{"compound": "amorphous hydrogenated silicon carbide (a-SiC:H) containing 42 at.% hydrogen (Si₄₀C₄₄H₆₀ model)", "system": "reaction Si-C + HF → Si-F + H-C of one molecule with one Si-C bond, at one 1.95 Å bond picked as typical, with the attacked Si bonded to 1 H and 3 C, and the leaving C to 4 Si at angles of 108°, 109° and 110° to the bond, at the transition state", "method": "r2SCAN+rVV10", "remark": "the glass is a bond-switching model; the highest of 2 saddles; a higher saddle may lie on the way", "Bader atomic charge Q of the attacked silicon centre [e]": 2.71, "net Bader charge on the departing C [e]": -2.45, "net atomic charge of the molecule's F from Bader analysis [e]": -0.79, "q_Bader(transferred H) [e]": 0.45}
{"compound": "hydrogenated amorphous silicon carbonitride (a-SiCN:H, 39 at.% H, Si₃₆N₂₂C₂₈H₅₄ cell)", "system": "reaction Si-CH3 + HBr → Si-Br + CH4 of one molecule with one Si-CH3 bond, transition state of attack on Si (linked to 2 N, 2 C) with C leaving (linked to 3 H, 1 Si, at 110°/110°/113° to the bond), for one representative linkage of 1.86 Å", "method": "r2SCAN+rVV10", "remark": "the glass is a bond-switching model; the highest of 2 saddles", "Bader atomic charge Q of the attacked silicon centre [e]": 2.93, "net Bader charge on the departing C [e]": -0.68, "net atomic charge of the molecule's Br from Bader analysis [e]": -0.65, "q_Bader(transferred H) [e]": 0.28}
{"compound": "porous organosilicate glass (SiCOH) with a CH3:Si ratio of 2:3 (Si₂₇C₁₈O₄₅H₅₄ model)", "system": "reaction Si-O + H2O → Si-OH + H-O of one molecule with one Si-O bond, at the saddle point, for one site chosen for a low-lying TS (bond length 1.61 Å, attacked Si neighbors: 4 O, leaving O neighbors: 2 Si, Si–O–Si angle: 148°)", "method": "r2SCAN+rVV10", "remark": "the glass is a bond-switching model", "Bader atomic charge Q of the attacked silicon centre [e]": 3.27, "net Bader charge on the departing O [e]": -1.56, "net atomic charge of the molecule's O from Bader analysis [e]": -1.38, "q_Bader(transferred H) [e]": 0.66}
{"compound": "amorphous SiO2", "system": "reaction Si-O + H2S → Si-SH + H-O of one molecule with one Si-O bond, at one 1.63 Å bond picked for a low transition state, with the attacked Si bonded to 4 O, and the leaving O to 2 Si at an angle of 117° to the bond, with the molecule beside it, before it reacts", "method": "r2SCAN+rVV10", "remark": "a learned potential made the glass", "Bader atomic charge Q of the attacked silicon centre [e]": 3.25, "net Bader charge on the departing O [e]": -1.62, "net atomic charge of the molecule's S from Bader analysis [e]": 0.09, "q_Bader(transferred H) [e]": -0.03}